Task: estimate the GGA-PBE result for a 2D slab of HfSSe [P3m1] (2 monolayers).
Answer: electron band mass 0.38 m_0

Task: estimate the GGA-PBEsol result for the (100) surface of GeSiO4 [P-421m] (8.6 Å film).
Answer: conduction band minimum below the vacuum level 5.54 eV

Q: What does PET-OMAD-S (machine-learned potential) give for Cd6SSe2Te3 [Cm]?
A: The cell volume per atom is 30.5 Å3/atom.

Q: What does GGA-PBEsol give for a neutral S antisite on the Sn site in zirconium tin sulfide (ZrSnS4) [Pc] (24-atom supercell, referenced to the pure elements)?
A: The E_form is 2.18 eV.

Task: estimate the LAK result for a neutral vacancy on the Al sublattice (site 3 of 4) in indium gallium aluminum nitride (InGaAl4N6) [P3m1] (36-atom supercell).
Answer: maximum spin magnetic moment on a single atom 0.494 μB

Task: estimate the GGA-PBEsol result for cadmium mercury zinc telluride (Cd3Hg5Zn2Te10) [P1].
Answer: enthalpy of formation -0.26 eV/atom

Q: What does GGA-PBE give for a sheet of Mo2S2SeTe [Pm] (1 layer) (remark: doubtful)?
A: The electron band mass is 1.09 m_0.

Q: What does GGA-PBE give for a (11-20) slab of lithium niobium bismuth oxide (Li2NbBiO6) [R-3] (thickness t = 7.9 Å)?
A: The surface energy γ is 0.91 J/m2.

Task: estimate the MACE-MPA-0 (machine-learned potential) result for sodium zinc cadmium sulfide (Na4ZnCdS4) [I222].
Answer: shear modulus (VRH average) 11.54 GPa, Hill Young's modulus EH 30.29 GPa, frequency of the highest optical mode at Γ in the computed cell 286.3 1/cm, isotropic Poisson ratio (VRH) 0.312, vL (polycrystal) 3.866 km s⁻¹ and polycrystalline shear wave velocity 2.020 km s⁻¹

Q: What does GFN1-xTB (tight binding) give for tantalum tungsten sulfide (TaW3S8) [P-6m2]?
A: The density of states within about 0.4 eV of the Fermi energy is 0.255 states/eV per atom, the shear modulus (VRH average) is 29.97 GPa, the Hill Young's modulus EH is 77.46 GPa, the elastic stiffness constant C11 is 190.8 GPa, the elastic stiffness constant C12 is 42.82 GPa and the elastic stiffness constant C13 is 14.30 GPa.

Q: What does GGA-PBEsol give for InGa3PSb3 [Pm]?
A: The cell volume per atom is 27.8 Å3/atom.

Q: What does GGA-PBEsol give for CoFe [Imma]?
A: The density of states within about 0.2 eV of the Fermi energy is 0.694 states/eV per atom, the ⟨vF⟩ is 3.723 10⁵ m/s, the spin polarisation near the Fermi level is -57.26 % and the maximum spin magnetic moment on a single atom is 2.622 μB.
In experiments on CoFe (Pm-3m), the ordered moment is 2.9 μB (for Fe, ordered alloy, neutron diffraction and magnetometer).

Task: estimate the DFT-LDA result for a neutral vacancy on the Ga sublattice (4-fold site) in magnesium gallium aluminum oxide (Mg2Ga3AlO8) [Imm2] (28-atom supercell).
Answer: mean radial displacement of the defect's first coordination shell (positive outward) 0.155 Å and greatest distance moved by any host atom 0.159 Å

Q: What does LAK give for a neutral vacancy on the Al sublattice (site 1 of 2) in Al3Sn intermetallic [I4/mmm] (32-atom supercell, Al-rich conditions) (remark: doubtful: it includes the strain energy of another functional's geometry)?
A: The E_form is -0.39 eV.

Q: What does GGA-PBE give for a neutral vacancy on the N sublattice (5-fold site) in Ca3BN3 [P4/mmm] (28-atom supercell)?
A: The mean radial displacement of the defect's first coordination shell (positive outward) is 0.062 Å and the greatest distance moved by any host atom is 0.151 Å.

Q: What does GGA-PBEsol give for a sheet of NbWS4 [Pmma] (2 layers)?
A: The work function Φ is 5.97 eV.

Q: What does EAM (force field) give for the (11-20) surface of TiAl [P-6m2] (5.7 Å film)?
A: The surface energy γ is 1.26 J/m2.

Task: estimate the GGA-PBE result for InGa2Al2As4P [Cm].
Answer: mean As–neighbor distance (4 nearest neighbors) 2.524 Å and mean P–neighbor distance (4 nearest neighbors) 2.422 Å

Q: What does GGA-PBEsol give for GeS [R3m]?
A: The cell length a is 3.760 Å and the c-axis length is 9.405 Å.

Task: estimate the GGA-PBEsol result for Br substituting for Te (3-fold site) in a sheet of Bi2Te3 (16.7% Br).
Answer: distance between the outermost atomic planes 7.210 Å, avg. dopant–NN distance (3 neighbors) 3.049 Å and relative change in area per atom 5.439 %

Task: estimate the DFT-LDA result for Nb-site W in zirconium niobium carbide (ZrNbC2) [R-3m] (1 out of 7).
Answer: density of states within about 0.4 eV of the Fermi energy 0.311 states/eV per atom

Task: estimate the PW91 result for a (100) slab of C16 Al2Cu (thickness t = 5.9 Å) (remark: doubtful: it includes the strain energy of another functional's geometry).
Answer: surface energy γ 1.19 J/m2

Q: What does PET-OMat-S (machine-learned potential) give for ordered Ge0.9Sn0.05Si0.05 [Cm]?
A: The cell volume per atom is 24.3 Å3/atom.

Q: What does rev-vdW-DF2 give for Al3GaPAs2Sb [Cm] (remark: doubtful: it includes the strain energy of another functional's geometry)?
A: The mixing energy relative to Ga4PAs2Sb and Al4PAs2Sb in the Cm structure is 2.148 meV atom⁻¹.